Calculated properties

Formula  Method  Remark  Common logarithm of the high-pressure limiting rate coefficient in cm³ molecule⁻¹ s⁻¹ at 100 °C  Common logarithm of the high-pressure limiting rate coefficient in cm³ molecule⁻¹ s⁻¹ at 200 °C  Common logarithm of the high-pressure limiting rate coefficient in cm³ molecule⁻¹ s⁻¹ at 300 °C  Common logarithm of the high-pressure limiting rate coefficient in cm³ molecule⁻¹ s⁻¹ at 400 °C
ligand-exchange pathway from Ni(CH2CHCH2)2 + AlH3 to NiH(CH2CHCH2) + AlH2(CH2CHCH2) in the gas phase  transition-state theory with Eckart tunneling on PBE0-D3(BJ)//ωB97X-D3(BJ)  not checked against measurements; in ωB97M-V at 300 °C it's limited by the products' separation, so only an upper bound; overstated, as the saddle lies below the reactants; the pair may be trapped as a complex  -22.6  -19.2  -17.0  -15.4